| formula | case | method | remark | number of contacts from film Zr to electrode Mo, normalized by interface area [per nm²] | length of the shortest contact between zirconium in the film and molybdenum in the electrode [Å] | average Zr–Mo contact length (Zr in the film, Mo in the electrode) [Å] |
|---|---|---|---|---|---|---|
| ferroelectric o-phase (Pca21) Hf₀.₅Zr₀.₅O₂ (001) layer between two grounded Mo (110) contacts | 8 cation planes thick, ordered alloy, bcc Mo strained to fit the film, abrupt single-domain model, polarization counted from cubic fluorite, with 1 O added for each outermost cation at its top interface, polarized away from the top interface, at the interface that the polarization points toward | r2SCAN+rVV10 | not checked against measurements; the film reconstructed here | 13.9 | 2.80 | 3.19 |